First-principles data

crystal, space group, theory, remark, magnetic moment per atom [μ_B/atom]
PtScB4, "Cmmm, no. 65", r²SCAN, -, 0.0
MgPoO3, "Pnma, no. 62", r²SCAN, -, 0.0
InIrLu, "Pnma, no. 62", r²SCAN, -, 0.0
hexagonal cesium cadmium bromide, -, r²SCAN+rVV10, -, 0.0
Sn4RhCs, "I4/mcm, no. 140", GGA-PBE, -, 0.0
SiSb, "P63/mmc, no. 194", r²SCAN, -, 0.0
IrScB4, "Cmmm, no. 65", r²SCAN, -, 0.0
Ga2Al3Ge3Te4, P-3m1, r²SCAN+rVV10, -, 0.0
Nb2CuPS2, "P-6m2, no. 187", r²SCAN, -, 0.0
BiAu2, "Fd-3m, no. 227", GGA-PBEsol, -, 0.0
CoTl2NaCl6, "Fm-3m, no. 225", r²SCAN+rVV10, -, 0.0
Bi2La2K2O, "I4/mmm, no. 139", r²SCAN+rVV10, -, 0.0
Sn6Nb6Pr, "P6/mmm, no. 191", r²SCAN, 4f moments left out, 0.0
LaPbO2Br, "Cmcm, no. 63", r²SCAN+rVV10, -, 0.0
Yb2OsIr, Fm-3m, r²SCAN+rVV10, -, 0.4
PdAcGe3, "I4mm, no. 107", r²SCAN, -, 0.0